First-principles data

## LiVN2 (I-42d)
PET-MAD-S 1.6 (machine-learned potential) results
elastic constant C44: 57.39 GPa
Poisson's ratio (Hill average): 0.285
longitudinal speed of sound in a polycrystal: 6.899 km/s
transverse speed of sound in a polycrystal: 3.784 km/s
elastic Debye temperature: 559.9 K

## CsKLi2Se4Zr (P2)
r²SCAN results
remark: doubtful
mean electron mass: 1.45 m_e